LaBiW₂O₉ in #15, fluorine-for-oxygen substitution / the study of a defect in HSE06 (on r²SCAN's structures) / impurity donor depth below the bottom of the conduction band with the HSE06 hybrid functional: 1.44 eV / E_A − E_VBM of the defect (HSE06): 4.30 eV / deepest defect level from the nearest band edge (HSE06): 1.44 eV
γ-InSe in R3m / r²SCAN+rVV10 / density ρ: 5.47 g/cm^3 / energy relative to competing phases: -42 meV per atom / E_coh: 3.33 eV/atom; vs lab value: density = 5.53 g/cm³ (rhombohedral)
SiB₂O₅ in #19, hydrogen interstitial defect / the study of a defect (r²SCAN, against HSE06's band edges) / defect formation energy for a midgap Fermi level, minimized over the allowed atomic chemical potentials: 2.07 eV
Mo2Ni21B6 in Fm-3m / r2SCAN meta-GGA / computed band gap: 0.00 eV
(H₃O)₃Cd₃(HCl)₃I₆ClF₂ in #8 / r2SCAN meta-GGA / bulk elastic modulus: 11 GPa
pyrite-type CdSe2 in Pa-3 / r²SCAN+rVV10 / formation energy from the elements: -0.47 eV/atom
BeCdGe₂P₄ in #82 / HSE06 hybrid DFT / average volume per atom: 19.9 Å^3/atom
Ca₄Bi₆O₁₃ in #38, (100)-oriented surface / r2SCAN meta-GGA / specific surface energy: 0.48 J m⁻²
Tl₂Zr₆N₅ in #166 / r2SCAN meta-GGA / density ρ: 8.88 g/cm^3 / E_coh: 6.23 eV/atom / N(E_F): 0.47 per eV per atom
Ba3TiNb32O56 in Pm / r2SCAN meta-GGA / density ρ: 6.23 g/cm^3 / E_coh: 6.82 eV/atom
ordered Cd₀.₅Zn₀.₅Te in #122 / the study of doping limits (r²SCAN, against HSE06's band edges) / p-type pinning level E_pin − E_VBM: -0.41 eV / n-type dopability limit below the conduction-band minimum (CBM): -0.07 eV
γ-Fe2SiO4 in Fd-3m / r²SCAN+U (remark: the magnetic order is undecided) / μ_0M_s: 0.00 T / energy change from FM to the most stable non-FM ordering: -3 meV per magnetic atom
ScZrN₂ in #129 / r2SCAN meta-GGA / formation energy from the elements: -2.09 eV/atom
HgCd₃Ta₄O₁₄ in #53, (010)-oriented surface / r2SCAN meta-GGA / specific surface energy: 1.33 J m⁻²
Ir₅HgPb₂Sn₄ in #164 / r2SCAN meta-GGA / formation energy from the elements: -0.07 eV/atom
HfSbN in #166 / r2SCAN meta-GGA / average volume per atom: 21.2 Å^3/atom
K₂Mo₃Se₄ in #221 / r2SCAN meta-GGA / formation energy from the elements: -0.83 eV/atom
La₄ZnSb₂ in #122 / r²SCAN+rVV10 / bulk elastic modulus: 52 GPa
LiNiAlI6 in R3 / r2SCAN meta-GGA / average volume per atom: 33.4 Å^3/atom
ZrAl3-type Pd3Tl in I4/mmm, (112) surface / r2SCAN meta-GGA / electron work function: 4.48 eV
Ta₅CuAu₃ in #107, neutral copper vacancy, Cu-rich chemical potentials / r2SCAN meta-GGA / formation energy E_f: 1.37 eV
Ca₇Ga₁₆SiSe₁₆S₁₆ in #3 / r²SCANh / formation energy from the elements: -1.15 eV/atom
BeGaSiN₃ in #4 / HSE06 hybrid DFT / computed band gap: 5.64 eV
ordered InTe₀.₂₅Se₀.₇₅ in #160 / an optimally tuned hybrid (PBE-based) / optimally tuned short-range exact-exchange fraction: 27.9 % / Wannier spread Ω of the orbital used for tuning: 2.91 Å²
HfRu₂In₂ in #139, (001)-oriented surface, slab: large / r2SCAN meta-GGA / DFT-r2SCAN CO adsorption energy: -0.19 eV
MnCoPtGe in #216 / r2SCAN meta-GGA / shear modulus μ: 58 GPa / Young modulus: 156 GPa
Ti₁₃W₂O₃₂ in #25 / r²SCAN+U / magnetic moment: 0.00 μ_B/atom
Sr₂La₂Sc₂O₇S in #65 / r2SCAN meta-GGA / STH binding energy: 0.59 eV / self-trapped hole level depth: 1.68 eV
Ti₈W₁₇Al₇ in #225, (210)-oriented surface / r2SCAN meta-GGA / specific surface energy: 2.66 J m⁻²
YAgF₄ in #8 / derived from HSE06, and from the study of self-trapping (r²SCAN, with the carrier's self-interaction removed), with any spin-orbit correction / computed E_g (incl. any SOC shift) − STH level depth: 1.38 eV
tetragonal thorium diarsenide / r2SCAN meta-GGA / formation energy from the elements: -1.21 eV/atom
Hf8Si7Se9 in P-4m2 / r²SCAN+rVV10 / bulk elastic modulus: 111 GPa